DFT results

- NiRuSc2 (P4/mmm, #123), under 5 GPa: PBEsol DOS near E_F (about ±0.2 eV) 0.406 states/eV per atom